Simulation summary

[r2SCAN meta-GGA] hexagonal YH₃O₃ (space group #176), Sr(Y) defect, 1 out of 4: total magnetic moment per cell = 0.916 Bohr magnetons, largest on-site spin moment = 0.086 Bohr magnetons